First-principles data

BaCa6Mg6 (Immm) by r2SCAN → hyperbolic bandwidth 0.00 eV, average interband ε₂ between 800 and 2500 nm 27
ZrTa3 (#65) by r2SCAN → cell volume per atom 19.1 Å3/atom
SrAgGaF6 (#163) by r²SCAN + SOC → magnitude of the valence-band spin splitting 0.00 meV, spin-splitting coefficient αVB 0.00 eV Å, spin splitting ΔCB 0.00 meV, k-linear conduction-band spin-splitting coefficient 0.00 eV Å
RbCuSb2Cl8 (P-1) by r²SCAN+rVV10 → mean net atomic charge of Rb from Bader analysis 0.88 e, mean net atomic charge of Cu from Bader analysis 0.62 e, mean net atomic charge of Sb from Bader analysis 1.69 e, mean net atomic charge of Cl from Bader analysis -0.61 e
Li10N3Cl (#187) by r2SCAN → heat of formation -0.67 eV/atom
Cs2Li2PaSe4 (#12) by r²SCAN+rVV10 shifted to the HSE06 gap → refractive index for 589 nm light polarised parallel to the c-axis 2.13, n(589 nm) at 3° from the b axis 2.22, refractive index at 589 nm nearly normal to the bc plane 2.23
barium neodymium niobate (#225) by r2SCAN → O 2p orbital occupancy per atom 5.0, centroid of the occupied O 2p PDOS (E_VBM = 0) -1.56 eV
Y3Co2B2N3 (#139) by r2SCAN → density of states at the Fermi energy 0.20 per eV per atom
ZnSO4·4H2O (P21/c) by r²SCAN+rVV10 → first-neighbor distance r(H–O) 0.97 Å, first-neighbor distance r(S–O) 1.47 Å, first-neighbor distance r(Zn–O) 2.05 Å
Rh6Zn5Al (#65) by r2SCAN → cell volume per atom 13.3 Å3/atom
WCrIr6 (#187) by r2SCAN → computed band gap 0.00 eV
TaV2B (Cmcm) by r2SCAN → imaginary dielectric function ε2 (interband only) at 0.5 eV 71, imaginary dielectric function ε2 (interband only) at 0.75 eV 50, imaginary dielectric function ε2 (interband only) at 1 eV 37, imaginary dielectric function ε2 (interband only) at 1.25 eV 32, imaginary dielectric function ε2 (interband only) at 1.5 eV 29, imaginary dielectric function ε2 (interband only) at 2 eV 24
TlVCl2F (#123) by HSE06 → maximum absolute site-projected moment within V spheres 2.22 μB
Ba6AsSe3S2 (#12) by r²SCAN+rVV10 → single-crystal elastic constant C44 22.7 GPa, single-crystal elastic constant C55 23.0 GPa, single-crystal elastic constant C66 24.1 GPa, single-crystal elastic constant C15 -8.4 GPa, single-crystal elastic constant C25 10.8 GPa, single-crystal elastic constant C35 -0.5 GPa
Sc4Cu3Au2 (#12) by r2SCAN → hyperbolic bandwidth 0.00 eV, average interband ε₂ between 800 and 2500 nm 33
Ce7Pt3 (P63mc) by r2SCAN → first-neighbor distance r(Ce–Pt) 2.91 Å